Simulation summary

Crystal & Case & Method & Remark & Bond length d(Mo-H) [Å] & Shortest Mo–Mo bond length [Å] & Maximum bond distance r_max(Mo–Mo) [Å] & Surface–adsorbate Mo–C bond length [Å] \\
\hline
bare Mo(110) surface & surface Mo atom (bonded to H and 10 Mo, and to C of the adsorbate; 0.2 Å above the adsorbate-free surface's top heavy atom) beside intact adsorbed InMe3, 0.89 nm⁻² coverage & r2SCAN+rVV10 & partly dissociated, with a bond stretched by over 18%; at best metastable, as a reacted form is lower & 2.13 & 2.75 & 3.23 & 2.21 \\